DFT results

| Formula | Case | Method | Remark | ΔEB(Hf 4f7/2) relative to the substrate line [eV] |
|---|---|---|---|---|
| hydroxylated monoclinic HfO2(-111), with 2.3 terminal OH and 2.3 bridging OH per nm² | Hf atom (bonded to 4 N, and to O of the surface) of intact adsorbed Hf(NEt2)4, coverage 0.57 per nm² | PBEsol ΔSCF on r2SCAN+rVV10 geometries | its lab check passed, but had no case like this; at best metastable, as a reacted form is lower; less sure for a transition metal in a compound | -1.38 |